First-principles data

* hexagonal tungsten carbide [P-6m2], +0.75% biaxial strain in the (11-20) plane: PET-MAD-S 1.6 (machine-learned potential) strain energy per atom 2.748 meV/atom, average in-plane stress (tensile positive) 5.586 GPa
* C15b MgCu4Sn, -2.25% uniaxial strain along [001], other dimensions held: MACE-MPA-0 (machine-learned potential) strain energy per atom 3.416 meV/atom, longitudinal stress in uniaxial tension (+) or compression (−) -3.384 GPa
* FeAuSb4 [P2/m], +1.5% biaxial strain in the (001) plane: PET-OMat-S (machine-learned potential) strain energy per atom 3.802 meV/atom, average in-plane stress (tensile positive) 1.686 GPa
* Sr4Li3AgTe4F4 [I-42m], -2% uniaxial strain along [110]: MACE-MPA-0 (machine-learned potential) strain energy per atom 2.025 meV/atom, longitudinal stress in uniaxial tension (+) or compression (−) -1.435 GPa
* Sb4Se3 [R-3m], -1.5% biaxial strain in the (0001) plane: r²SCAN+D3(BJ) strain energy per atom 3.114 meV/atom, average in-plane stress (tensile positive) -1.178 GPa
* TaMoCN [P3m1], +1% biaxial strain in the (0001) plane, other dimensions held: SevenNet-0 (machine-learned potential) strain energy per atom 4.132 meV/atom, average in-plane stress (tensile positive) 5.912 GPa
* Hf2Ni3CuGa2 [P3m1], -1.5% uniaxial strain along [0001]: PET-OMat-S (machine-learned potential) strain energy per atom 1.919 meV/atom, longitudinal stress in uniaxial tension (+) or compression (−) -2.868 GPa
* FeCo3Au3 [Cm], +3% uniaxial strain along [100]: EAM (force field) strain energy per atom 1.608 meV/atom, longitudinal stress in uniaxial tension (+) or compression (−) 1.390 GPa
* WO3 [P-421m], -1.6% uniaxial strain along [001]: DFT (r2SCAN) strain energy per atom 1.433 meV/atom, longitudinal stress in uniaxial tension (+) or compression (−) -1.611 GPa
* K4TlInCl6 [C2/m], +0.5% biaxial strain in the (010) plane: DFT-PBEsol strain energy per atom 0.155 meV/atom, average in-plane stress (tensile positive) 0.160 GPa
* NbWMn4 [P-3m1], +2% biaxial strain in the (0001) plane: hybrid DFT (HSE06) strain energy per atom 14.59 meV/atom, average in-plane stress (tensile positive) 9.365 GPa
* β-tridymite silica, +2.25% shear strain between [11-20] and [0001]: non-SCC DFTB (tight binding) strain energy per atom 1.217 meV/atom, shear stress τ 1.069 GPa
* Mg5PdIn2 [I4/mmm], +1% biaxial strain in the (001) plane, other dimensions held: mBEEF strain energy per atom 1.310 meV/atom, average in-plane stress (tensile positive) 1.295 GPa
* scheelite-type NaO4I [I41/a], -1% biaxial strain in the (001) plane: DFT (LDA) strain energy per atom 0.785 meV/atom, average in-plane stress (tensile positive) -1.007 GPa
* Ga5P3As2 [C2], +3.38% shear strain between [010] and [001]: PET-OMat-S (machine-learned potential) strain energy per atom 4.294 meV/atom, shear stress τ 1.884 GPa
* Ti3VO8 [Immm], -0.75% biaxial strain in the (100) plane: SevenNet-0 (machine-learned potential) strain energy per atom 0.926 meV/atom, average in-plane stress (tensile positive) -1.964 GPa
* Zr2Zn3Al3 [Pmmm], -1.5% biaxial strain in the (100) plane: PET-MAD-S 1.6 (machine-learned potential) strain energy per atom 4.205 meV/atom, average in-plane stress (tensile positive) -2.741 GPa
* Sn3PbO8 [Pm], +2% biaxial strain in the (001) plane: MACE-MPA-0 (machine-learned potential) strain energy per atom 3.297 meV/atom, average in-plane stress (tensile positive) 2.072 GPa
* HfZrTi2Se8, 2D sheet, +1% uniaxial strain in its plane, at right angles to a shortest lattice vector: DFT-PBEsol strain energy per atom 0.631 meV/atom, uniaxial stress (tension positive) 0.694 N/m
* Sc2GaAlN4 [I-4], -3% uniaxial strain along [110]: DFT (r2SCAN) strain energy per atom 5.522 meV/atom, longitudinal stress in uniaxial tension (+) or compression (−) -4.817 GPa
* Mg4SSe2Te [C222], -1.6% uniaxial strain along [001]: DFT-PBEsol strain energy per atom 0.464 meV/atom, longitudinal stress in uniaxial tension (+) or compression (−) -0.330 GPa
* beta-SnS [Cmcm], +1% biaxial strain in the (010) plane: MACE-MPA-0 (machine-learned potential) strain energy per atom 1.448 meV/atom, average in-plane stress (tensile positive) 0.902 GPa
* Sr4Au3Sb [I4/mmm], +1% biaxial strain in the (001) plane: PET-OMAD-S (machine-learned potential) strain energy per atom 1.362 meV/atom, average in-plane stress (tensile positive) 0.782 GPa
* OsRuRh8 [P2/m], -1% biaxial strain in the (100) plane: hybrid DFT (HSE06) strain energy per atom 5.704 meV/atom, average in-plane stress (tensile positive) -7.061 GPa
* BaIn2O4 [R-3m], +1.8% shear strain between [1-100] and [11-20]: rev-vdW-DF2 strain energy per atom 0.300 meV/atom, shear stress τ 0.299 GPa
* ZrCoGe [Pnma], +2% uniaxial strain along [010]: PET-OMAD-S (machine-learned potential) strain energy per atom 2.438 meV/atom, longitudinal stress in uniaxial tension (+) or compression (−) 2.650 GPa
* MgCd4S3Te2 [R3m], +3% uniaxial strain along [0001], other dimensions held: DFT-PBEsol strain energy per atom 5.785 meV/atom, longitudinal stress in uniaxial tension (+) or compression (−) 2.376 GPa
* BaAl2ZrO6 [P21/c], -1.2% biaxial strain in the (001) plane: rigid-ion Morse (force field) strain energy per atom 2.013 meV/atom, average in-plane stress (tensile positive) -2.023 GPa
* beta-mercury sulfide, +1.2% uniaxial strain along [110]: DFT (r2SCAN) strain energy per atom 0.445 meV/atom, longitudinal stress in uniaxial tension (+) or compression (−) 0.489 GPa
* C5FeO5 [C2/c], +1% biaxial strain in the (001) plane: rVV10 strain energy per atom 0.153 meV/atom, average in-plane stress (tensile positive) 0.146 GPa
* Pt2SnGeSe2 [P21], -4.5% biaxial strain in the (001) plane, other dimensions held: MACE-MPA-0 (machine-learned potential) strain energy per atom 81.48 meV/atom, average in-plane stress (tensile positive) -16.73 GPa
* lanthanum oxyorthosilicate (La2SiO5) [C2/c], +3% biaxial strain in the (001) plane, other dimensions held: DFT (r2SCAN) strain energy per atom 17.34 meV/atom, average in-plane stress (tensile positive) 5.682 GPa